DFT results

We ran scalar-relativistic ωB97M-V on an isolated system of one neutral iodine atom and one neutral cesium atom (lowest state found, impact parameter b = 0, vs. Ecm) (remark: not checked against measurements) and found that its minimum internuclear distance at a collision energy of 1000 eV is 0.754 Å and its minimum internuclear distance at a collision energy of 3000 eV is 0.539 Å.

When the reaction Hf(NMe2)4 → C8H23HfN4* + H* (by C-H scission, on the surface's metal atoms; Hf(NMe2)4 = tetrakis(dimethylamido)hafnium) on (2×2)-O/Ru(0001) with 1/4 ML of O at hcp sites (1.01 nm² supercell) is calculated with optB88-vdW//r2SCAN+rVV10 (remark: not checked against measurements), the ΔE, separated reactants → adsorbed products is -2.19 eV.

We ran HISS on V(O)–Mg(Zn) in Ga1 In1 O4 Zn1 (P2/m) (cation-ordered model, O sublattice site surrounded by 3 In + 1 Zn at 2.12 Å on average, spin moment 1 μB at charge +1 and 0 μB at charge 0, higher-energy local minimum at charge 0) (remark: one charge is never the lowest (negative U); the pair isn't bound at some charges; such values missed their lab check) and found that its E_abs for electron photoemission to the conduction band from q = 0 (vertical) is 1.92 eV and its classical (Franck-Condon) emission energy for radiative hole capture at charge 0 is 2.12 eV.

When the gas-phase electron-impact dissociative ionization SCl₃ + e⁻ → Cl⁺ + SCl₂ + 2e⁻ is calculated with B2GP-PLYP-D3(BJ)//ωB97X-D3(BJ) (remark: not checked against measurements), the thermochemical reaction threshold ΔE(0 K) is 13.59 eV.

When a surface Si atom (bonded to 3 Si, and to F of the adsorbate; 3.3 Å below the adsorbate-free surface's top heavy atom) beside reacted ClF3 (split into Cl (on Si) and 3 × F (on Si)) on silicon (100) surface in the 2×1 reconstruction with one chlorine atom bonded to each dimer atom (adsorbed at a surface density of 0.85 × 10¹⁴ per cm²) is calculated with PBEsol ΔSCF on r2SCAN+rVV10 geometries (remark: other products may be lower), the BE(Si 2p3/2) relative to E_vac of the surface prior to adsorption (single-line experimental calibration) is 105.91 eV and the ΔBE(Si 2p3/2) vs. the substrate peak is 0.90 eV.

We ran HSE06 hybrid DFT on wz-ZnO with a cation-site Ca concentration of 33.3% (0 GPa, Zn₃₂Ca₁₆O₄₈ quasirandom supercell, single configuration) (remark: the same calculation in r2SCAN+rVV10 missed its lab check) and found that its high-frequency dielectric constant perpendicular to the c axis is 3.45 and its electronic dielectric constant along [0001] is 3.45.

We ran LAK on r2SCAN geometries on S-substituted InGaZnO₄ (R3m, 6.25% of the O sublattice, 3.1×10²¹ cm⁻³) (crystal with Ga and Zn in separate layers, periodic array of neutral dopants, site beside 1 Ga and 3 Zn, at the undoped r2SCAN lattice, site symmetry 3m, no spin-orbit coupling) (remark: not checked against measurements; another form is close in energy, and other methods may prefer it) and found that its mean energy of the S p level in the valence band (above the valence band edge) is -0.26 eV, its bottom of the S p level in the valence band (above the valence band edge) is -0.61 eV, its top of the S p level in the valence band (above the valence band edge) is 0.01 eV, its filling of the S p level in the valence band is 100 % and its share on S of the S p level in the valence band is 27 %.

When a Znᵢ center in α-GaN (q = +2, defect density 1×10²⁰ cm⁻³, without phonon-carrier scattering) is calculated with PBEsol (partly with r2SCAN force constants) + T-matrix and Boltzmann transport (remark: the same calculation in r2SCAN missed its lab check on dopants that give free carriers; the defect's scattering is probably a little low), the mode-averaged phonon-defect scattering rate at ν = 1 THz is 0.13 ns⁻¹, the mode-averaged phonon-defect scattering rate at ν = 1.5 THz is 0.88 ns⁻¹, the mode-averaged phonon-defect scattering rate at ν = 2 THz is 4.2 ns⁻¹, the mode-averaged phonon-defect scattering rate at ν = 3 THz is 120 ns⁻¹, the mode-averaged phonon-defect scattering rate at ν = 4 THz is 100 ns⁻¹ and the mode-averaged phonon-defect scattering rate at ν = 6 THz is 110 ns⁻¹.

We ran ωB97M-V//ωB97X-D3(BJ) on the gas-phase dissociative electron attachment e⁻ + HfCl3(OMe) → HfCl3 + OCH3⁻ (remark: not checked against measurements) and found that its thermochemical reaction threshold ΔE(0 K) is 3.88 eV.

We ran ωB97M-V/SMD//B3LYP-D4 with 12 explicit outer waters on the acid ionization [NbO(C₂O₄)(OH)(H₂O)₂](aq) ⇌ H⁺(aq) + [NbO(C₂O₄)(OH)₂(H₂O)]⁻(aq) (ligand, in any protonation state: oxalate) (remark: this method missed its lab check; the method's mean absolute error on like measurements is 1.6 log units) and found that its pK_a at 25 °C is 0.0 and its standard Gibbs free energy of reaction at 25 °C is -0.1 kJ/mol.

We ran r2SCAN+rVV10 on a cluster of 6 Ag atoms on the clean Ta termination of θ-TaN(0001) (without surface reaction) (remark: this method missed its lab check; the program warned about an electronic state; the slab's magnetism may be an artefact) and found that its energy of the heaped or upright form less the flat-lying form is 1.09 eV.

When a freestanding WSe₂ monolayer with adsorbed GeH₄ (coverage 0.66 × 10¹⁴ cm⁻², molecular state) is calculated with r2SCAN+rVV10, the adsorbate charge state from Bader charge analysis (net charge, electron gain negative) is 0.00 e and the vacuum level shift upon adsorption is -0.02 eV.

When the etch step (*O)SiF3 + HBr(g) → *OH + SiBrF3(g) (HBr breaking the last Si-O back bond; once the site has reacted with 2 HF) on α-cristobalite SiO₂(101) slab terminated by 4.9 single Si–OH groups per nm² of surface (1.63 nm² surface cell) is calculated with r2SCAN+rVV10, the pre-reaction highest occupied energy level of the slab with respect to vacuum is -8.26 eV, the energy of the lowest unoccupied state of the initial slab, referenced to vacuum is -1.62 eV, the highest occupied energy level of the slab relative to vacuum after the reaction step and removal of any gaseous product is -8.15 eV and the E_LUMO of the reacted slab (E_vac = 0, any gas product removed) is -1.52 eV.

We ran rev-vdW-DF2 on CHCHCCHC_ad → CHCCCHC_ad + H_ad on TiSi₂(021) (C49 phase, Si termination, axes b > c > a) (remark: not checked against measurements; the surface itself rearranges) and found that its surface reaction energy ΔE, each adsorbate in its own cell is 0.60 eV.

We ran ωB97X-D3(BJ) on an intermediate of the gas-phase insertion Co(tmeda)Cl2 + SiH2 → Co(SiH2Cl)(tmeda)Cl (quartet, with both the old and the new bonds, off the path; tmeda: tetramethylethylenediamine) and found that its cobalt–chlorine distance for the bond that the reaction cleaves is 2.35 Å, its Mayer bond order of the Co–Cl bond broken in the reaction is 0.54, its separation of the cobalt and silicon atoms between which the reaction forms a bond is 2.89 Å, its MBO of the Co–Si bond that forms in the reaction is 0.23, its separation of the silicon and chlorine atoms between which the reaction forms a bond is 2.32 Å and its MBO of the Si–Cl bond that forms in the reaction is 0.60.

We ran r2SCAN-D4//ωB97X-D3(BJ) on the gas-phase dissociative electron attachment e⁻ + SiCpMe2 → SiCpMe⁻ (rearranged) + CH3 (remark: not checked against measurements) and found that its thermochemical reaction threshold ΔE(0 K) is 1.68 eV.